Simulation summary

Zirconium substituting for vanadium in Wadsley–Roth Nb9O25V was studied in the study of a defect (r²SCAN, against HSE06's band edges), where its mid-gap defect formation energy in the most favourable chemical-potential limit equals 1.96 eV. The (011) surface of Ta2NbRh3 in Pmma was studied in r²SCAN, where its electron work function equals 4.47 eV.